DFT results

RuTiS₄ (Cmmm), 7.5 GPa by DFT-r2SCAN => density of states within about 0.2 eV of the Fermi level 0.556 states/eV per atom